formula; system; functional; remark; decimal logarithm of the permeability P (mol m⁻¹ s⁻¹ Pa⁻¹) of that simulation cell in the dilute-gas limit at 200 °C; decimal logarithm of the permeability P (mol m⁻¹ s⁻¹ Pa⁻¹) of that simulation cell in the dilute-gas limit at 400 °C
amorphous As2Se3; one HF molecule, at one cell's bottleneck, centred 2.06 Å from the nearest atom of the undisturbed glass, closest contact H to Se 2.03 Å; transition-state theory on r²SCAN+rVV10; "not checked against measurements; a learned potential made the glass; a lower path may be missing; uncertain by an order of magnitude or more; a real film may be far more permeable"; -18.3; -17.3